First-principles data

We ran r2SCAN+U on CrFeSeO6 in No. 149 and found that its formation energy from the elements is -1.40 eV/atom.

We ran r2SCAN+U on CoZnCsF6 in No. 74 and found that its formation energy from the elements is -2.57 eV/atom.

We ran DFT-r2SCAN on MnLiN2 in No. 122 and found that its formation energy from the elements is -0.41 eV/atom.

When Lu2Co5B4 in Fmmm is calculated with DFT-r2SCAN, the formation energy from the elements is -0.48 eV/atom.